| compound | space group | case | theory | remark | result |
|---|---|---|---|---|---|
| bare TiN(100) | - | I atom (bonded to Hf, and to Ti of the surface; one of 4 alike) of intact adsorbed HfI4, coverage 0.86 per nm² | r²SCAN ΔSCF on r²SCAN+rVV10 geometries | its lab check passed, but had no case like this | binding energy E_b of the iodine 3d5/2 level with respect to the Fermi energy after calibration to one experimental line 620.24 eV |
| Si(CH3)2(a) → SiCH3(a) + CH3(a) on the nickel (111) surface | - | - | harmonic transition-state theory on optB88-vdW//rev-vdW-DF2 | the same calculation in rev-vdW-DF2 missed its lab check on barriers | log10 of the forward rate coefficient in s⁻¹ at 200 °C 6.7; log10 of the forward rate coefficient in s⁻¹ at 300 °C 7.7; log10 of the forward rate coefficient in s⁻¹ at 400 °C 8.4; log10 of the reverse rate constant in s⁻¹ at 300 °C, per site at unit coverages 7.4 |
| H2S adsorbate on a hydroxylated TiO2(001) anatase surface with a terminal OH coverage of 4.7 per nm² | - | adsorbed without dissociation, 0.78/nm² | rev-vdW-DF2//r²SCAN+rVV10 | not checked against measurements; the real surface's reconstruction is left out | adsorption energy (negative if bound) -0.43 eV |
| InGaZnO4 | P2/m | V_Zn–Al_Ga, Ga and Zn ordered in rows, charge -2, C1 symmetry, further mode above the host's phonon bands: the only one, largest on an O with 2 Ga and 1 Zn as neighbours | r2SCAN | - | wave number within the harmonic approximation 721 cm-1 |
| β-Si3N4(0001) with 6.0 OH and 6.0 NH per nm² | - | etch step (*N)2(*NH)SiF + H2O(g) → (*N)(*NH)SiF(OH) + *NH (H2O breaking the Si-N back bond (to *N)), 1.50 nm² cell | r²SCAN+rVV10 | not checked against measurements; the surface is metastable, as it has a lower form | energy change on adsorption of the intact reactant (negative if bound) -0.58 eV; energy of the product state with respect to the non-interacting reactants 0.37 eV; product energy relative to the separated reactants at the best site found 0.01 eV |
| wurtzite AlN with 16.7% Ga and 16.7% Gd on the cation sublattice | - | relaxed lattice parameters and positions (zero stress), one Al32Ga8Gd8N48 SQS, no configurational averaging | LDA | - | open-circuit longitudinal sound velocity along the c axis 7.93 km/s |
| Ru(CH2CHCHCH2)(PhEt) adsorbed on Ru(10-11) | - | PhEt: ethylbenzene | r²SCAN+rVV10//rev-vdW-DF2 | the same calculation in rev-vdW-DF2 missed its lab check | adsorption energy E_ads (negative = bound) -5.69 eV; formation energy w.r.t. Ru(s) + CH4(g) + H2(g) 8.92 eV |
| gaseous MoCp(CO)2⁻ | - | singlet, anion of: dicarbonyl(cyclopentadienyl)molybdenum | B2GP-PLYP-D3(BJ)//ωB97X-D3(BJ) | - | electronic energy difference (triplet minus singlet) 0.39 eV |
| unsupported (100) nanosheet comprising 3 cationic layers of orthorhombic Pca21-HfO2 | - | polar axis ∥ c, adsorbate-free | one-shot HSE06 on r²SCAN+rVV10 orbitals and geometries | not checked against measurements; it may have no barrier to the lower form; only metastable; the k-mesh can miss a band edge | IP (average of both sides) 7.66 eV; average electron affinity (EA) of the top and bottom surfaces 2.90 eV; calculated electronic band gap (counting any surface states) 4.76 eV |
| wurtzite ZnO | - | V_O center, spin state with total moment 0 μB for defect charge +2 and 1 μB for defect charge +1 | r2SCAN | one charge is never the lowest (negative U); this method missed its lab check | double donor level (2+/1+) above E_v 0.97 eV; double donor level (2+/1+) below E_c 0.29 eV |
| bulk MgCl2 | R-3m | etch reaction MgCl2(s) + DME(g) → MgCl2(DME)(g) (DME = 1,2-dimethoxyethane) | HSE06-D3(BJ)//r²SCAN+rVV10 | only r2SCAN+rVV10 has a lab check's verdict | net reaction energy per atom removed 0.98 eV |
| formation of TiI3* and HI* from TiI4* and H* on the silicon-terminated TiSi(210) surface (indexed with b < c < a) | - | - | RPBE//rev-vdW-DF2 | this method puts whole depositions too far uphill | reaction energy E_rxn, non-interacting separate adsorbates 0.60 eV |
| free pair of neutral selenium and molybdenum atoms | - | lowest state found, impact parameter b = 0, vs. E_cm | scalar-relativistic CCSD(T) | not checked against measurements | internuclear separation at closest approach for E = 1 eV 1.799 Å; internuclear separation at closest approach for E = 3 eV 1.729 Å; internuclear separation at closest approach for E = 10 eV 1.585 Å; internuclear separation at closest approach for E = 30 eV 1.389 Å; internuclear separation at closest approach for E = 300 eV 0.871 Å; internuclear separation at closest approach for E = 1000 eV 0.626 Å |
| reaction Co(tmeda)Cl* + AlH(CH3)2Cl* → Co(tmeda)(CH3)Cl* + AlH(CH3)Cl* on Al/Co-terminated CoAl(110) | - | tmeda: tetramethylethylenediamine | harmonic transition-state theory on r²SCAN+rVV10//rev-vdW-DF2 | the same calculation in rev-vdW-DF2 missed its lab check on barriers; the energy of spin polarization is rev-vdW-DF2's; may be too high, as its change with spin is borrowed; only an estimate, as no saddle converged; the slab's lower magnetic state isn't used | log10 of the forward rate constant in site⁻¹ s⁻¹ at 200 °C and unit coverages 1.0; log10 of the forward rate constant in site⁻¹ s⁻¹ at 300 °C and unit coverages 2.8; log10 of the forward rate constant in site⁻¹ s⁻¹ at 400 °C and unit coverages 4.1; log10 of the reverse rate constant in s⁻¹ at 300 °C, per site at unit coverages 3.0 |
| unsupported (001) nanosheet comprising 6 cationic layers of orthorhombic Pca21-ZrO2 | - | Ti-doped in the outermost cation plane of the negative polar face, 1 Zr replaced per 1×2 cell of 53 Å², 2 H⁺ per cell added to that face and 2 OH⁻ to the positive face, polar axis c | PBEsol on r²SCAN+rVV10 geometries | not checked against measurements | energy to dissolve rutile TiO2 in the host and precipitate monoclinic ZrO2 -0.330 eV per Ti |
| Sn-doped t-HfO2 (P42/nmc, 12.5% Sn on cation sites) | - | relaxed lattice parameters and positions (zero stress), one Hf28Sn4O64 SQS, no configurational averaging | r²SCAN+rVV10 | the tetragonal cell is distorted, and is tetragonal only on average | Z*(Sn), mean 4.36 e; Z*(Hf), mean 5.22 e; Z*(O), mean -2.56 e |